Calculated properties

orthorhombic AuMgSr (space group Pnma), (001) slab, 17.8 Å film
functional: r2SCAN
calculated band gap: 0.00 eV

tetragonal Zn4Ag (space group I4/m), (110) slab, 8.7 Å film
functional: HSE06
work function: 4.09 eV

tetragonal Ag4LaMg5 (space group P4/mmm)
functional: PBEsol
elastic constant C33: 81.35 GPa
elastic constant C44: 46.27 GPa
Poisson's ratio (Hill average): 0.289
longitudinal speed of sound in a polycrystal: 4.101 km/s
transverse speed of sound in a polycrystal: 2.233 km/s
elastic Debye temperature: 273.9 K

RbAu2PSe4 (space group I222), (010) surface, 8.0 Å film
functional: HSE06
calculated smallest direct gap: 2.949 eV

orthorhombic Ag3CaSr (space group Cmcm)
functional: PET-MAD-S 1.6 (machine-learned potential)
shear modulus (Hill average): 17.47 GPa
Young's modulus (Hill average): 45.83 GPa
Poisson's ratio (Hill average): 0.312
longitudinal speed of sound in a polycrystal: 3.372 km/s
transverse speed of sound in a polycrystal: 1.764 km/s
elastic Debye temperature: 196.6 K

cubic RuV2Ti (space group F-43m), (110) slab, 10.6 Å film
functional: r2SCAN
surface energy: 2.61 J/m2

TlHBr2, (100) film, about 7 Å thick (on the ordered crystal's own axes), with I for the outermost Br
functional: BEEF-vdW
ionization energy: 6.04 eV

hexagonal BaLiP (space group P-6m2), Sc substitutional on Ba (Sc(Ba)), 1 in 8
functional: r2SCAN
net spin moment of the cell: 1 μB
largest spin moment on one atom: 0.465 μB

triclinic Pb2Mg2Se3Te (space group P1), (010) slab, 4.2 Å film
functional: HISS+SOC
electron affinity: 3.21 eV

monoclinic CuNbTe2 (space group P2_1/m), (010) slab, 7.5 Å film
functional: SCAN+rVV10
electron affinity: 4.25 eV

tetragonal Au6PdMg (space group I4/mmm)
functional: EAM (force field)
lowest optical phonon at the zone centre (negative if imaginary): 56.81 cm⁻¹

orthorhombic VZnO3 (space group Cmcm), (010) slab, 10.2 Å film
functional: r2SCAN
surface energy: 0.81 J/m2

rhombohedral TiBaO3, Sr substitutional on Ti (Sr(Ti)), 1 in 7
functional: r2SCAN
net spin moment of the cell: 1.999 μB
largest spin moment on one atom: 0.138 μB

YPd3Au4 (space group Immm), (100) surface, 9.9 Å film
functional: HSE06
work function: 4.38 eV

hexagonal Nb3TaC2N2 (space group P-6m2), (11-20) slab, 4.5 Å film
functional: r²SCAN+SOC
density of states within about 0.2 eV of the Fermi level: 0.658 states/eV per atom

rhombohedral Sn2CuSeS3 (space group R-3m), neutral vacant S site (Va(S)), 28-atom cell, from the pure elements
functional: HSE06
remark: doubtful: it includes the strain energy of another functional's geometry
formation energy: 0.73 eV